ZnInGaO4 (space group R3m), Sb on Zn's site, ordered model, charge +2, 1 unpaired electron, no free-carrier scattering, 1e20 defects/cm³
functional: PBEsol (partly with r2SCAN force constants) + T-matrix and Boltzmann transport
remark: the same calculation in r2SCAN missed its lab check on dopants that give free carriers; the defect's scattering is probably a little low; leaves out scattering by the defect's spin or reorientation; the real, disordered material conducts heat much less well
mean phonon-defect scattering rate τ⁻¹ at a frequency of 0.5 THz: 0.10 ns⁻¹
mean phonon-defect scattering rate τ⁻¹ at a frequency of 1 THz: 2.3 ns⁻¹
mean phonon-defect scattering rate τ⁻¹ at a frequency of 1.5 THz: 27 ns⁻¹
mean phonon-defect scattering rate τ⁻¹ at a frequency of 2 THz: 130 ns⁻¹
mean phonon-defect scattering rate τ⁻¹ at a frequency of 3 THz: 77 ns⁻¹
mean phonon-defect scattering rate τ⁻¹ at a frequency of 4 THz: 70 ns⁻¹

3C-SiC, Co_i defect, charge -1, no free-carrier scattering, 1e20 defects/cm³
functional: r2SCAN + T-matrix and Boltzmann transport
remark: this method missed its lab check on dopants that give free carriers; the defect's scattering is probably a little low
mean phonon-defect scattering rate τ⁻¹ at a frequency of 2 THz: 0.47 ns⁻¹
mean phonon-defect scattering rate τ⁻¹ at a frequency of 3 THz: 3.6 ns⁻¹
mean phonon-defect scattering rate τ⁻¹ at a frequency of 4 THz: 24 ns⁻¹
mean phonon-defect scattering rate τ⁻¹ at a frequency of 6 THz: 330 ns⁻¹
mean phonon-defect scattering rate τ⁻¹ at a frequency of 8 THz: 82 ns⁻¹
mean phonon-defect scattering rate τ⁻¹ at a frequency of 12 THz: 51 ns⁻¹